First-principles data

## Ru-Pt-Al compound RuPt2Al4 (C2/m, #12)
r²SCAN results
unit-cell parameter a: 7.295 Å
cell length b: 4.213 Å
lattice constant c: 7.280 Å
D_calc: 9.434 g cm⁻³
⟨dNN⟩: 2.539 Å
average distance between Ru and its 14 nearest neighbours: 2.766 Å

## rhombohedral perovskite LaCuO3, Zn-for-Cu substitution, site fraction 1/8
GGA-PBEsol results
density of states N(E) averaged over approximately EF ± 0.4 eV: 0.259 states/eV per atom

## lead tin selenide (Pb5Sn2Se7) (P-1, #2), Sb-for-Sn substitution, site fraction 1/4
HSE results
remark: doubtful: it includes the strain energy of another functional's geometry
ΔE_sub: 0.98 eV

## Pb4CdTe5 (C2/m), (100) surface, 11.6 Å film
r²SCAN-L results
ionization potential: 4.50 eV

## Mg-Ti-Ga compound Mg2TiGa (P4/mmm, #123)
r²SCAN results
density of states N(E) averaged over approximately EF ± 0.4 eV: 0.527 states/eV per atom

## Al5P2AsSb2 (R3m, #160), (11-20)-oriented surface, 4.1 Å slab
GGA-PBEsol results
E_surf: 0.57 J m⁻²

## Pb3Se2Te (P-3m1, #164), (11-20)-oriented surface, 8.8 Å slab
GGA-PBEsol results
ionization potential: 4.75 eV

## zinc oxide (ZnO) (I4/m, #87), (110)-oriented surface, 11.6 Å slab
HSE results
calculated direct gap Eg,dir: 3.035 eV
experiment: bulk ZnO (hexagonal, P63mc): band gap 3.3 eV

## hafnium titanium antimonide (HfTi2Sb) (P21/m, #11)
vdW-DF results
density of states N(E) averaged over approximately EF ± 0.4 eV: 0.811 states/eV per atom

## Au-Ag compound AuAg (P-3m1, #164)
EAM (force field) results
average volume per atom: 17.0 Å³ per atom

## strontium copper gallium nitride (SrCuGaN) (P4/nmm, #129), (100)-oriented surface, 15.0 Å slab
r²SCAN results
⟨dNN⟩: 2.153 Å
height difference between the highest and lowest nuclei in the film: 13.38 Å
shortest interatomic contact: 1.785 Å

## Zr2TaVNb12 (Imm2)
MACE-MPA-0 (machine-learned potential) results
formation enthalpy: 0.05 eV/atom

## barium magnesium oxide (Ba2MgO3) (C2/c, #15), (001)-oriented surface, 18.7 Å slab
SG4 results
electron affinity χ: 1.24 eV

## La4PdAg3 (P4/mmm)
HSE results
remark: doubtful: it includes the strain energy of another functional's geometry
formation enthalpy: -0.42 eV/atom

## Y3Pt2Ni (P4/mmm), (101) surface, 13.0 Å film
HSE results
calculated energy gap: 0.00 eV

## potassium gold cobalt oxide (K2AuCoO4) (Amm2, #38), (010)-oriented surface, 4.4 Å slab
HISS results
magnetic moment: 0.25 μ_B/atom

## V-Rh-Pt compound V3Rh2Pt (P4/mmm, #123), (110)-oriented surface, 7.6 Å slab
r²SCAN results
calculated energy gap: 0.00 eV

## Lu-Pt compound Lu2Pt (Pnma, #62)
GGA-PBEsol results
average volume per atom: 22.5 Å³ per atom

## Nb-Pd compound Nb5Pd2 (I4/mmm, #139), (100)-oriented surface, 8.2 Å slab
r²SCAN+SOC results
density of states N(E) averaged over approximately EF ± 0.2 eV: 1.007 states/eV per atom

## lithium barium aluminum sulfide (LiBa2AlS4) (P21/m, #11), (001)-oriented surface, 15.6 Å slab
optB88-vdW results
electron affinity χ: 1.86 eV

## Mg2SSe (Pmmn, #59)
r²SCAN results
unit-cell parameter a: 3.763 Å
cell length b: 5.337 Å
lattice constant c: 7.543 Å
D_calc: 3.500 g cm⁻³
⟨dNN⟩: 2.620 Å
shortest interatomic contact: 2.595 Å

## SbGaO3 (Cm)
HSE results
remark: doubtful
conduction-band effective mass: 0.41 m_0

## La-Rh compound La3Rh2 (R-3, #148), neutral vacant Rh site, Rh-rich environment, 30 atoms per supercell
r²SCAN results
defect formation energy: 1.69 eV

## Mn-Au-Zn compound MnAu2Zn (Fm-3m, #225), (110)-oriented surface, 4.4 Å slab
GGA-PBEsol results
vacuum work function: 4.60 eV

## SrIrCuO5 (C2/c), neutral Ir vacancy, 32-atom cell, from the pure elements
GGA-PBEsol results
remark: doubtful: the cell, or its vacuum, may be too small for this result
defect formation energy: 5.77 eV

## Rb2RuCl4Br2 (I4/mmm, #139), (100)-oriented surface, 10.7 Å slab
GGA-PBEsol results
vacuum work function: 5.79 eV

## Mn-Ir-Ga compound MnIr2Ga4 (C2/m, #12)
HSE results
magnetic moment: 0.51 μ_B/atom

## La-Rh-Sn compound La6RhSn2 (P-62m, #189), (10-10)-oriented surface, 22.0 Å slab
r²SCAN+D3(BJ)-ATM+SOC results
remark: doubtful: it includes the strain energy of another functional's geometry
E_surf: 0.95 J m⁻²

## TaGeSb (P4/nmm, #129), (100)-oriented surface, 5.6 Å slab
HSE results
calculated energy gap: 0.00 eV

## YMn2GeSi, (100)-cut slab, ~8 Å thick, outermost Mn replaced by Cr
HSE results
calculated energy gap: 0.00 eV

## V-Ga-Rh compound V6GaRh (Pm-3, #200)
GGA-PBEsol results
density of states N(E) averaged over approximately EF ± 0.4 eV: 1.113 states/eV per atom

## silver cadmium indium selenide (AgCd2InSe4) (I-42m, #121), Au-for-Ag substitution, site fraction 1/4
HSE results
calculated width of the largest electronic gap close to EF: 0.998 eV
calculated E_LUMO − E_HOMO: 0.998 eV